crystal  space group  case  functional  remark  result
polar o-phase (Pca21) HfO2 (001) film with 6 layers of metal ions and vacuum on both sides  -  polar axis [001], 1 HF added to each side of the 26 Å² surface cell, positive and negative refer to the as-cut polarization  LDA on r²SCAN+rVV10 geometries  not checked against measurements; the film left that phase as it relaxed, and what it became depends on the search; sensitive to the arrangement of H  vacuum level step across the film (positive-polarization side minus negative-polarization side) -0.23 eV
Mo3Al  Pm-3n  B trapped at a vacancy of Al  RPBE on rescaled r²SCAN geometries  not checked against measurements  log10 of the vacancy concentration per host atom required to trap 50% of the B at 100 °C -55.7; log10 of the vacancy concentration per host atom required to trap 50% of the B at 400 °C -31.1; log10 of the vacancy concentration per host atom required to trap 50% of the B at 800 °C -19.8
gaseous Ca(allyl)  -  name: (allyl)calcium  binary-encounter-Bethe (BEB) theory on G0W0 levels//ωB97X-D3(BJ)  not checked against measurements  electron energy at the ionization cross section maximum 54 eV
the reaction cyclo[CH(CH2CH3)CH2CH2CH2CH2]* → cyclo[C(CH2CH3)CH2CH2CH2CH2]* + H* on Al/Ru-terminated RuAl(110)  -  -  rev-vdW-DF2  this method missed its lab check  activation energy from the adsorbed reactant 0.95 eV; TS energy vs. gas-phase reactant -0.05 eV
a Si vacancy with added 3 H near the interface of pseudomorphic Si0.75Ge0.25 on Si(001)  -  3.4 Å into the Si0.75Ge0.25 from interface 1  HISS  one site in one model; a nearby site is lower; a lower state of another sort isn't counted; not checked against measurements  binding energy of 3 H relative to free atoms (positive = bound), in charge state 0 before and after 9.48 eV; binding energy of 3 H relative to free atoms (positive = bound), in charge state -1 before and after 9.32 eV; E_bind (positive = bound) referenced to 3 H atoms in vacuum, EF = (E_VBM + E_CBM)/2 of Si0.75Ge0.25 9.48 eV
interstitial H near the HfO2/InAs(001) interface, the InAs being In-terminated  -  7.1 Å into the InAs from interface 2, the lower cation-terminated (001) face of InAs against HfO2, bonded to 1 As at charge +1, bonded to 1 In at charge -1, Fermi level at the VBM of InAs, against H2 molecules  DFT-HSE06  one site in one model; not checked against measurements  formation energy, charge state 0 1.78 eV
niobium nitride Nb4N3  I4/mmm, No. 139  Os impurity, element-rich limits at μi = μi(pure element) or where a vacancy formation energy reaches zero, other compounds neglected  PBEsol on r²SCAN geometries  not checked against measurements  activation energy for interstitial diffusion at equilibrium under Nb-rich conditions, referenced to the most stable site 6.36 eV; activation energy for interstitial diffusion at equilibrium under N-rich conditions, referenced to the most stable site 8.40 eV
Cu  Fm-3m  Co-N pair (Co on Cu's site and interstitial N), 108-site supercell, 3.12 Å apart, sharing 3 host neighbours, N beside 6 Cu  PBEsol on rescaled r²SCAN geometries  not checked against measurements  binding energy (positive for attraction) -0.071 eV
the aqueous cleavage of the Si-N bond of Si(NH2)F2-N(SiH3)2 (a cluster model of silicon nitride) by H3PO4 with H3O⁺  -  3 further explicit waters, etchant at 1 mol/L, its parts already together, an alternative to the lowest path found, associative path  ωB97M-V/SMD//B3LYP-D4  this method missed its lab check; rough, as a constrained structure stands in for a saddle; ωB97M-V's Si-N barriers are far below those from measured etch rates  free energy of activation ΔG_act (25 °C, max. rise from reactants or any prior minimum) 48.3 kJ mol⁻¹
cubic Y2O3  Ia-3, No. 206  substitutional Fe impurity at the Y site (Fe_Y), charge -2, spin 3/2, on the Y site with 6 O at a mean 2.28 Å, about C1 symmetry, nucleus: Y with 6 O at 2.23 to 2.35 Å, 3.27 Å from the atom with the most spin  r²SCAN on HSE06 geometries  -  net spin within the atom's Voronoi cell -0.057 electrons
hydroxylated α-cristobalite SiO2(101) surface with a single-silanol density of 4.9 OH/nm²  -  etch step (*CH2)2(*O)SiF + HF(g) + NH3(g) → (*CH2)(*O)SiF2 + *CH3 + NH3(g) (HF breaking the Si-C back bond, with NH3 as the proton's relay; CH2 in place of two of the site's O neighbours), in-plane supercell area: 1.63 nm2  r²SCAN+rVV10  a proton is already shared or passed in the adsorbed state  ZPE correction to ΔE_coads of both molecules before reaction 0.22 eV
reaction tmm* → CH2C(CH)CH2* + H* on Al-terminated NiAl(100)  -  tmm: trimethylenemethane  rev-vdW-DF2  this method missed its lab check  activation energy from the adsorbed reactant 1.51 eV
Zn2SiO4 glass  -  reaction Zn-O + HCl → Zn-Cl + H-O of one molecule with one Zn-O bond, reaction product at a typical 2 Å bond, attacked Zn 5-fold coordinated by O, leaving O bound to 4 Zn at 87°, 119° and 126° to the bond  r²SCAN+rVV10  a learned potential made the glass; other bonds change too; the molecule falls apart with no barrier  Zn–O distance (attacked atom to leaving atom) 3.11 Å; distance between the attacked Zn and the Cl of the molecule 2.23 Å; distance of the transferred hydrogen atom from the molecule's chlorine atom 3.81 Å; distance between the leaving-group oxygen and the transferring hydrogen 0.98 Å
an Al dangling bond (backed by three N) with added Cl near the interface of Si3N4 on the polar faces of Al0.25Ga0.75N  -  0.7 Å into the Al0.25Ga0.75N from interface 1, the metal face, (0001), of Al0.25Ga0.75N against Si3N4  DFT-HSE06  one site in one model; shallow levels aren't counted; a lower structure may be missing  stable charge from the valence band maximum to the conduction band minimum of Al0.25Ga0.75N 0.00 e
aqueous reaction HfF3-OSi(OH)3 + F⁻ (Hf–O cleavage, Hf silicate cluster model)  -  3 additional explicit water molecules, 1 M etchant, pathway in which the metal first binds the incoming group  ωB97M-V/SMD//B3LYP-D4  this method missed its lab check; includes the metal's uptake of water; the metal may hold too few waters; forms with a further bridge, which can be much lower, were left out  electronic energy of TS3 (Hf-O bond cleavage) relative to the separated reactants -151.1 kJ mol⁻¹
surface step Al(CH3)2Cl(ads) → Al(CH3)Cl(ads) + CH3(ads) on Al/Rh-terminated RhAl(110) with a preadsorbed CH3 coverage of 7.9 nm⁻²  -  periodic surface cell of 1.01 square nanometres  rev-vdW-DF2  -  Al-C separation at the saddle point for the dissociating bond 2.92 Å; ν‡ (magnitude of the imaginary frequency, fixed slab) 19 cm-1; q_Bader(ads) at the TS 0.06 e; zero-point energy correction to the forward activation energy 0.05 eV
the reaction SiH4* + F* → SiH3* + HF* on Si/Ti-terminated Ti5Si3(0001)  -  -  harmonic transition-state theory on r²SCAN+rVV10//rev-vdW-DF2  the same calculation in rev-vdW-DF2 missed its lab check on barriers; run without spin, with rev-vdW-DF2's change with spin added; the program warned about an electronic state; a lower path, on which other bonds change too, may exist; a much lower path may exist  log10(kf/s⁻¹) at 200 °C, per site at unit coverages -20.2; log10(kf/s⁻¹) at 300 °C, per site at unit coverages -14.3; log10(kf/s⁻¹) at 400 °C, per site at unit coverages -10.1; log10 kb (s⁻¹ per site, unit coverages) at 300 °C 7.0
tantalum nitride TaN  P-6m2, No. 187  substitutional Rh impurity at the N site (Rh_N)  DFT-r2SCAN  not checked against measurements  dissolution energy of Rh with bulk Rh and N2 as reference states 9.66 eV
the gas-phase abstraction Ru(C2H5)Cp(CO)2 + O → Ru(CH3CH)Cp(CO)2 + OH  -  -  r²SCAN-D4 on a saddle from the learned potential OrbMol-v2  not checked against measurements; DFT didn't confirm this saddle  transition-state electronic energy relative to the separated reactants, triplet path, step 2 of 2 -59.4 kJ mol⁻¹
amorphous Si3N4 with 4.3 NH2 and 4.3 NH per nm²  -  etch step (*N)SiF3 + HF(g) → *NH + SiF4(g) (HF breaking the last Si-N back bond; once the site has reacted with 2 HF), at the Si that starts bonded to F at 1.57, F at 1.58, F at 1.59 and N at 1.68 Å, whose 1.68 Å bond breaks, 1.16 nm² cell  HSE06-D3(BJ)//r²SCAN+rVV10  one patch of a glass that a learned potential made; one site of one small amorphous model; the reference surface relaxed to a lower form; the surface is metastable, as it has a lower form  computed HOMO–LUMO gap of the thin slab before the step, including surface states 4.86 eV; slab HOMO energy vs. vacuum before the reaction step -5.76 eV; LUMO level of the slab before the etch step (E_vac = 0) -0.90 eV
an O vacancy near the interface of amorphous Al2O3 on SnO(001)  -  2.7 Å into the amorphous Al2O3 from interface 1, total charge +1, reaction: H in the O vacancy → the vacancy + H on a nearby anion  HISS  one path at one site in one model; an end point may not be fully relaxed; the products have a lower arrangement; not checked against measurements  back-reaction barrier, Eb,rev 0.12 eV; reaction energy ΔEr (EFS − EIS) 2.33 eV
Ga-Zn-O in the amorphous phase (Ga:Zn at. ratio 1:2)  -  O atom (bonded to 3 Zn; 2.31 Å from the defect) at interstitial H (charge -1; as a hydroxyl; nearest metals Zn at 2.3 Å, Zn at 2.4 Å, Zn at 2.6 Å, Zn at 2.7 Å and Ga at 3.0 Å)  DFT-r2SCAN  such values missed their lab check; a learned potential made the glass; metals trap two of the electrons, and in HSE06 such forms are almost never as stable as charge +1; includes a lasting rearrangement of the glass  oxygen-17 quadrupolar coupling C_Q 4.84 MHz; asymmetry parameter η of the electric field gradient tensor 0.22
gas-phase protonolysis TS for PtF6 + HN(CH3)2 → Pt(N(CH3)2)F5 + HF  -  triplet pathway  ωB97X-D3(BJ)  -  d(Pt–F) of the breaking bond 2.62 Å; Mayer bond order of the breaking Pt–F bond 0.17; d(H–N) of the breaking bond 1.57 Å; Mayer bond order of the breaking H–N bond 0.13; r_Pt–N (forming bond) 2.72 Å; BO_Mayer(Pt–N) of the forming bond 0.17
CCHCHCCCHCHC* dissociation into CHCHCCCHCHC* and C* on Ir(100)  -  -  rev-vdW-DF2  not checked against measurements  energy change of the surface reaction, each species adsorbed on its own -0.45 eV
Si–Si bond oxidation in SiH2(SiH3)-SiH3 (Si cluster model) by aqueous HO2⁻  -  with 2 more explicit water molecules and 1 mol dm⁻³ etchant, oxidation in more than one step, not the most favourable route found  ωB97M-V/SMD//B3LYP-D4  this method missed its lab check  free energy of activation ΔG_act (25 °C, max. rise from reactants or any prior minimum) 58.0 kJ mol⁻¹
alpha-GaN  -  Mn–N complex (Mn_Ga–N_i), lowest-energy configuration for each charge state  DFT-r2SCAN  not checked against measurements  transition level ε(0/+) measured from the VBM 0.69 eV; d(ET − EV)/dp, +1/0 level 3 meV/GPa; pressure dependence of the (+1/0) level depth below EC, d(EC − ET)/dP 33 meV/GPa
monoclinic ZrO2  P2_1/c, No. 14  Ta–O complex (Ta_Zr–O_i), charge 0, spin 1/2, about C1 symmetry, nucleus: O with 3 Zr at 2.04 to 2.18 Å, 2.56 Å from the atom with the most spin  DFT-HSE06  this charge is never the stable one  local p-channel spin population (PAW-sphere projection) 0.024 electrons
GeH4 adsorbed on Si(111), with one CH3 on each top Si atom  -  coverage 0.87 per nm², intact  r²SCAN+rVV10  -  surface deformation energy 0.00 eV; deformation energy of the adsorbate 0.00 eV; interaction term of the adsorption energy, with adsorbate and surface in their deformed geometries -0.15 eV; non-local van der Waals contribution to the adsorption energy -0.10 eV; change in zero-point vibrational energy on adsorption 0.02 eV; highest harmonic vibrational frequency of the adsorbate 2170 cm-1
amorphous In-Ga-Zn oxide (In:Ga:Zn = 3:1:1)  -  O atom (of a hydroxyl; neighbours In at 2.17 Å (which has 5 O), In at 2.37 Å (6 O), In at 2.55 Å (6 O); H at 0.993 Å; 0.99 Å from the defect) at interstitial H (charge +1; as a hydroxyl; nearest metals In at 2.4 Å, Zn at 2.6 Å, In at 2.6 Å, In at 2.9 Å and Ga at 3.0 Å)  r²SCAN with a full core hole  such values missed their lab check; a learned potential made the glass  ΔE_onset (O K-edge XAS, relative to the same atom without the defect) 1.82 eV; shift of the intensity-weighted mean energy of the O K-edge absorption vs. the same atom with the defect absent 1.28 eV
zinc indium gallium oxide ZnInGaO4  R3m, No. 160  substitutional Fe impurity at the In site (Fe_In), 300 K, relaxation time approx., ordered approximant, 1e20 defects/cc, each with charge +1 and 4 unpaired e⁻, excl. free-carrier scattering  HSE06 (partly with r²SCAN force constants) + T-matrix and Boltzmann transport  the same calculation in r2SCAN missed its lab check on dopants that give free carriers; the defect's scattering is probably a little low; leaves out scattering by the defect's spin or reorientation; the change in the bonds probably reaches beyond the atoms calculated; the real, disordered material conducts heat much less well  frequency at which the cumulative κL reaches 50% of its total 1.7 THz; phonon mean free path at 50% cumulative thermal conductivity 200 nm
ClF3/monolayer WSe2, freestanding  -  adsorbed as the whole molecule, 0.66 per square nanometre  r²SCAN+rVV10  -  surface deformation energy 0.01 eV; deformation energy of the adsorbate 0.07 eV; interaction term of the adsorption energy, with adsorbate and surface in their deformed geometries -0.52 eV; non-local van der Waals contribution to the adsorption energy -0.20 eV; change in zero-point vibrational energy on adsorption 0.00 eV; highest harmonic vibrational frequency of the adsorbate 625 cm-1
anatase TiO2(001) hydroxylated to 4.7 terminal OH groups/nm²  -  Ti atom (in Br2HOTi; bonded to O and 2 Br, and to 2 O of the surface) of the adsorbed product of the step O-TiBr3* + H2O → O-TiBr2(OH)* + HBr (earlier: TiBr4 binds at O-H and loses Br as HBr), surface coverage 0.78 nm⁻²  PBEsol ΔSCF on r²SCAN+rVV10 geometries  its lab check passed, but had no case like this; the real surface's full reconstruction is left out; its calibration, in a metal, may not carry over; the product may have lower forms; less sure for a transition metal in a compound  EB(Ti 2p3/2) (adsorbate-free surface E_vac = 0, calibrated to one experimental line) 462.48 eV